Computed values

[r²SCAN] BaPdO3 (Pm-3m): mean atomic volume = 13.4 Å^3/atom
[r²SCAN] Co5Ge (Cmmm): mean atomic volume = 11.3 Å^3/atom
[r²SCAN] LaMg12 (I4/mmm): bulk modulus K = 40 GPa
[perturbation theory (r2SCAN)] As2TeSe2 (C2/m): optical dielectric constant (AMSET input) = 17.6